{"compound": "silanol-terminated α-quartz SiO₂(0001) slab (geminal SiOH: 9.7 nm⁻²)", "system": "C atom (in C4H12N, which has no bond to the surface; bonded to 2 H, N and C; one of 2 alike) of reacted HNEt2 (turned into C4H12N (with H from the slab, with no bond to the surface)), coverage 0.70 per nm²", "method": "HSE06 ΔSCF on r²SCAN+rVV10 geometries", "remark": "not checked against measurements; other products may be lower", "core-level C 1s binding-energy shift (relative to C bonded to 2 H, N and C in gaseous HNEt2) [eV]": 1.23}
{"compound": "pristine Rh(111)", "system": "C atom (in CO; bonded to O, and to 3 Rh of the surface; one of 2 alike) of reacted dicobalt hexacarbonyl tert-butylacetylene (split into C10H10Co2O4 (on Rh) and 2 × CO (on Rh)), coverage 1.01 per nm²", "method": "RPBE ΔSCF on r²SCAN+rVV10 geometries", "remark": "not checked against measurements; other products may be lower", "core-level C 1s binding-energy shift (relative to C bonded to O and Co in gaseous CCTBA, a mean over 6 such atoms, after adding the adsorbate-free surface's work function) [eV]": -2.73}
{"compound": "(111)-oriented bixbyite In₂O₃ with a bare surface", "system": "C atom (bonded to 2 H, O and C) of intact adsorbed EtOH, coverage 0.56 per nm²", "method": "PBEsol ΔSCF on r²SCAN+rVV10 geometries", "remark": "not checked against measurements", "core-level C 1s binding-energy shift relative to C bonded to 2 H, O and C in gaseous EtOH [eV]": -0.34}
{"compound": "Ir(111)-(2×2) with 0.25 ML of O in fcc sites", "system": "C atom (bonded to 3 H and Si; one of 3 alike) of intact adsorbed SiMe3F, coverage 0.98 per nm²", "method": "r²SCAN ΔSCF on r²SCAN+rVV10 geometries", "remark": "not checked against measurements; the hole is probably overscreened in this small cell", "core-level C 1s binding-energy shift (relative to C bonded to 3 H and Si in gaseous SiMe3F, after adding the adsorbate-free surface's work function) [eV]": -0.51, "final-state (screening) part of the C 1s shift (relative to C bonded to 3 H and Si in gaseous SiMe3F, after adding the adsorbate-free surface's work function) [eV]": -1.37}